Calculated properties

Q: What does DFT-HSE06 give for the Ge_Si-Cuᵢ complex in low quartz (SiO₂) (charge 0, spin 1/2, about C1 symmetry) (remark: this charge is never the stable one)?
A: The net spin on all the Cu atoms is 0.30 electrons, the net spin on all the Ge atoms is 0.26 electrons, the net spin on all the O atoms is 0.43 electrons and the net spin on all the Si atoms is 0.01 electrons.

Task: estimate the DFT-HSE06 result for Zr on Hf's site next to interstitial Cu in monoclinic HfO2 (P21/c) (charge 0, spin 1/2, about C1 symmetry) (remark: this charge is never the stable one).
Answer: net spin on all the Cu atoms 0.24 electrons, net spin on all the Hf atoms 0.17 electrons, net spin on all the O atoms 0.33 electrons and net spin on all the Zr atoms 0.26 electrons